Within DFT-r2SCAN, a neutral He interstitial defect in Na₃MoO₃F₃ in R3 (calculated in a cell of 30 atoms) is found to have a theoretical widest band gap in the vicinity of the Fermi level of 4.381 eV and a theoretical gap between the highest occupied and lowest unoccupied levels of 4.381 eV.

Within HSEsol, a neutral Mg-on-Zn antisite (next to 1 Se and 3 Te) in MgZn3SeTe3 in Cm (32-atom cell) is found to have a theoretical widest band gap in the vicinity of the Fermi level of 1.858 eV and a theoretical gap between the highest occupied and lowest unoccupied levels of 1.858 eV.

Ca2LaTaO6 in Pc was studied in DFT-HSE06, where its theoretical widest band gap in the vicinity of the Fermi level equals 5.796 eV and its theoretical gap between the highest occupied and lowest unoccupied levels equals 5.796 eV.

Within HSE12, Cd₈S₇Se in Pmm2 is found to have a theoretical widest band gap in the vicinity of the Fermi level of 2.246 eV and a theoretical gap between the highest occupied and lowest unoccupied levels of 2.246 eV.